{"formula": "monoclinic AcAsS", "sg": "P21/m, No. 11", "case": "(201) surface plane", "xc": "r²SCAN", "surface energy [J/m²]": 0.69}
{"formula": "aragonite-type BO3Sm", "case": "(011) surface plane", "xc": "r²SCAN", "surface energy [J/m²]": 0.94}
{"formula": "cubic GaTc2V", "sg": "Fm-3m, No. 225", "case": "(100) surface plane", "xc": "r2SCAN+rVV10", "surface energy [J/m²]": 2.83}
{"formula": "orthorhombic Pt8TiV3", "sg": "Amm2, No. 38", "case": "(011) surface plane", "xc": "r²SCAN", "surface energy [J/m²]": 2.07}
{"formula": "BiW2Se4Br3", "sg": "P312", "case": "(0001) surface", "xc": "r²SCAN", "surface energy [J/m²]": 0.02}
{"formula": "tetragonal CdF3In", "sg": "P4/nmm, No. 129", "case": "(103) surface plane", "xc": "r2SCAN+rVV10", "surface energy [J/m²]": 0.41}
{"formula": "V3WRe5Al", "sg": "I4/mmm", "case": "(102) surface", "xc": "r²SCAN", "surface energy [J/m²]": 3.62}
{"formula": "monoclinic IrOsS2SbTe", "sg": "P21, No. 4", "case": "(102) surface plane", "xc": "r2SCAN+rVV10", "surface energy [J/m²]": 1.54}